hexagonal ordered Cd$_{0.5}$Zn$_{0.5}$S (space group P6$_3$mc) was studied in r²SCAN, where its formation energy per atom equals -0.85 eV/atom.